Simulation summary

r²SCAN run on amorphous oxide with a metal composition of In:Ga:Zn = 1:1:4, O atom (bonded to 1 In and 3 Zn; 3.12 Å from the defect) at an O vacancy with one H 3.4 Å away (charge -1; as H on metal; the missing O was bonded to 1 Ga and 2 Zn; the metals nearest to the vacant site are Zn at 1.6 Å, Zn at 1.7 Å, Zn at 2.1 Å, Zn at 2.2 Å and Zn at 3.3 Å) (remark: such values missed their lab check; a learned potential made the glass; it may ionize in a larger cell; metals trap two of the electrons, and in HSE06 such forms are almost never as stable as charge +1; includes a lasting rearrangement of the glass) finished: C_Q(¹⁷O) = -2.58 MHz, η_Q = 0.83
HSE06 on r²SCAN geometries run on amorphous oxide with a metal composition of In:Ga:Zn = 1:3:2, O atom (bonded to 1 In, 1 Ga and 1 Zn; 2.84 Å from the defect) at an O vacancy holding one H (charge -1; as H on metal; the missing O was bonded to 2 Ga and 1 Zn; nearest metals Ga at 1.5 Å, Ga at 1.7 Å, Zn at 2.3 Å, Ga at 3.2 Å and Ga at 3.3 Å) (remark: such values missed their lab check; a learned potential made the glass; metals trap two of the electrons, and in HSE06 such forms are almost never as stable as charge +1) finished: C_Q(¹⁷O) = 5.62 MHz
HSE06 on r²SCAN geometries run on amorphous In-Ga-Zn oxide (In:Ga:Zn = 1:4:1), O atom (bonded to 1 In and 3 Ga at 1.85 to 2.24 Å), defect-free, quenched sample 8 (remark: such values missed their lab check; a learned potential made the glass) finished: C_Q(¹⁷O) = 1.96 MHz
RPBE run on cubic Au in Fm-3m, #225, diffusion of the Mg_Au-V_Au complex, path: the lowest for long-range travel (remark: a rival form or path lies close; the same calculation in PBEsol missed its lab check) finished: lowest eigenvalue of the saddle-point elastic dipole tensor relative to the orientation-averaged ground state (positive for lattice expansion) = 1.2 eV, second-largest eigenvalue of the migration dipole tensor P_sad − ⟨P_gs⟩, ground state averaged over its orientations, positive sign for dilation = 1.6 eV, largest principal value of the saddle-point elastic dipole tensor relative to the orientationally averaged ground-state dipole tensor (positive for lattice expansion) = 5.6 eV
PBEsol on r²SCAN geometries run on orthorhombic RhSi in Pnma, #62, Ti solute, rich limits set by the pure elements or spontaneous vacancies, ignoring other compounds (remark: not checked against measurements) finished: activation energy for interstitial diffusion at equilibrium under Rh-rich conditions, referenced to the most stable site = 3.76 eV, activation energy for interstitial diffusion at equilibrium under Si-rich conditions, referenced to the most stable site = 3.92 eV
LAK on r²SCAN geometries run on amorphous InGaO_x (In/Ga = 3/1), In atom (bonded to 5 O; to 6 O without the defect; 2.52 Å from the defect) at an O vacancy with one H 2.6 Å away (charge -1; as H on metal; the missing O was bonded to 3 In; the metals nearest to the vacant site are In at 1.6 Å, In at 2.2 Å, In at 2.5 Å, In at 2.8 Å and Ga at 3.0 Å) (remark: such values missed their lab check, which had only other elements; a learned potential made the glass; it may ionize in a larger cell; metals trap two of the electrons, and in HSE06 such forms are almost never as stable as charge +1) finished: ¹¹⁵In nuclear quadrupole coupling constant (C_Q) = 233 MHz
r²SCAN+rVV10 on r²SCAN geometries run on interstitial Be solute atom in hydrogen-containing amorphous silicon nitride (SiN:H, 20% H), Fermi level at mid-gap (remark: not checked against measurements; the glass is a bond-switching model; no lower charge was tried; the guest binds to a flaw of the glass in some cells) finished: stable charge state q = 0.00 e
DFT-LDA run on As-doped wurtzite Al0.67Sc0.33N (4.17% anion substitution), stress-free, one quasi-random Al32Sc16N46As2 cell, uniform polarization reversal through the layered hexagonal structure (remark: not checked against measurements) finished: energy barrier to polarisation reversal, ΔE_b = 111.0 meV per formula unit, ΔE between final and initial polarization states, E_final − E_initial, with dopants kept on their original sites = 3.5 meV per formula unit, switched charge density along c divided by two (P_s) = 110.3 μC cm⁻²
r²SCAN+rVV10 run on (001)-oriented polar orthorhombic ZrO2 (space group Pca2_1) between short-circuited titanium-terminated TiN(111) electrodes, 8 cation planes thick, rock-salt TiN strained to fit the film, abrupt single-domain model, polarization counted from cubic fluorite, with 1/2 F added for each outermost cation at its top interface, polarized away from the top interface, planes counted from the interface that the polarization points away from (remark: not checked against measurements) finished: electronic density of states D(E_F) in cation layer 1 = 0.18 per eV per cation, electronic density of states D(E_F) in cation layer 2 = 0.015 per eV per cation, electronic density of states D(E_F) in cation layer 3 = 0.0023 per eV per cation, electronic density of states D(E_F) in cation layer 4 = 0.0019 per eV per cation, electronic density of states D(E_F) in cation layer 5 = 0.0071 per eV per cation, electronic density of states D(E_F) in cation layer 6 = 0.071 per eV per cation
optB88-vdW//rev-vdW-DF2 run on BH2 adsorbed on a (110) molybdenum surface already carrying 2.3 acetylacetonate groups per square nanometer, 1.75 nm² cell, acac: acetylacetonate (remark: the same calculation in rev-vdW-DF2 missed its lab check on clean surfaces; the layer rearranges into a higher form than its reference, and a lower one may exist; the layer has a lower arrangement that the search missed; the clean surface's cell may differ in width) finished: ΔE_ads relative to the clean surface (positive = weaker adsorption) = 0.29 eV
ωB97M-V//ωB97X-D3(BJ) run on gas-phase exchange reaction between SiH[N(CH3)2]3 and GeH4 to form SiH2[N(CH3)2]2 + GeH3N(CH3)2 (remark: not checked against measurements) finished: enthalpy change of the reaction at 298 K = 76.2 kJ/mol, Δ_rG(100 °C, 1 bar) = 60.6 kJ/mol, Δ_rG(200 °C, 1 bar) = 56.1 kJ/mol, Δ_rG(300 °C, 1 bar) = 51.5 kJ/mol, Δ_rG(400 °C, 1 bar) = 46.8 kJ/mol
ωB97M-V/SMD//B3LYP-D4 run on second transition state in the aqueous oxidation of the Ge-Si bond of GeH2-Si on an edge of a ten-atom cage cut from silicon and capped with H, as on a (100) face, with Si elsewhere (a cluster model of SiGe) by H2O2, 3 further explicit waters, etchant at 1 mol/L, multistep oxidation; at this point: Ge-O forms, Ge-Si breaks, O-O breaks and H transfer finished: Ge(central)–Si(leaving) Wiberg index = 0.70, IAO partial charge of the central Ge = 0.05 e, intrinsic atomic orbital (IAO) charge of the departing silicon = 0.49 e, Ge-O Wiberg bond order (forming bond) = 0.17
HISS run on missing arsenic atom near the interface of In0.5Al0.5As coherently grown on In0.5Ga0.5As(001), 5.1 Å into the In0.5Al0.5As from interface 1, at a site bonded to 2 Al + 2 In, Fermi level at the VBM of In0.5Ga0.5As, against grey As (remark: one site in one model; not checked against measurements) finished: E_f (q = +1) = 2.82 eV, E_f (q = 0) = 3.91 eV, E_f (q = -1) = 4.90 eV
r²SCAN+rVV10 run on EtOH adsorbed on β-Si3N4(10-10) with 4.5 NH2 and 4.5 NH per nm², coverage 0.76 per nm², intact finished: Bader net charge on the adsorbed molecule or its fragments = -0.05 e, adsorbate-induced shift of the vacuum level = 0.15 eV
r²SCAN run on Mn occupying Ni sites at the coincidence-lattice interface of NiAl(110) against Si-terminated SiC(111) of the 3C polytype, substituting on the most compressed Ni site, one solute atom per 1.16 nm², matched at 10:14 surface cells, rotated by 10.9°, SiC strained by 1.4% and -0.6% (remark: not checked against measurements; an idealized interface, with no sites tried inside the SiC) finished: segregation energy E_seg (zero: solute substituting in bulk NiAl, negative: bound) = 0.08 eV
PBEsol on r²SCAN+rVV10 geometries run on shorted FeCAP made of (001)-oriented Pca21 ZrO2 and W(110) electrodes, 8 cation planes thick, bcc W strained to fit the film, abrupt single-domain model, polarization counted from cubic fluorite, with 1/2 F added for each outermost cation at its top interface, polarized away from the top interface (remark: not checked against measurements; includes any change in the interface's reconstruction) finished: energy change from the stoichiometric interface (relative to F2 at 0 K, uncorrected) = -3.68 eV per F added